Simulation summary

According to BEEF-vdW, the point defect Mg_{Zn} in ZnZr4N3 [P6_3/mmc] (1 of 6 replaced) (remark: doubtful: it includes the strain energy of another functional's geometry) has a substitution energy E_sub of 0.52 eV.
At the PBEsol+DMFT level, Zr substituting for Ti in TiBiAl2O6 [R3] (1 in 4) shows a largest persistent d-electron local moment in the paramagnet of 1.030 μ_B and a largest instantaneous d-shell moment m_inst of 1.337 μ_B.